DFT results

With LDA, we obtain for SnZnSe₂ (space group Pmmn) (remark: doubtful) an extinction coefficient at 589 nm of 2.671.
With r²SCAN, we obtain for CsRbHgTe (space group F4̄3m) (remark: doubtful: two programs disagree under PBEsol) an extinction coefficient at 589 nm of 0.001.
With HSE06, we obtain for MgPb2S2Se (space group I4/mmm) (remark: doubtful: two programs disagree under PBEsol) an extinction coefficient at 589 nm of 0.131.